crystal; space group; system; method; remark; result; experiment
ordered GeS0.5Se0.5; -; neutral Se-on-Ge antisite (Se_Ge) (next to 2 S and 1 Se) in a sheet, 32-atom cell; r2SCAN meta-GGA; doubtful; theoretical widest gap near the Fermi level 0.587 eV; -
θ-Al2O3; C2/m; -; PBE0; -; "theoretical widest gap near the Fermi level 7.238 eV; theoretical gap between filled and empty levels 7.238 eV"; band gap 7.4 eV (θ)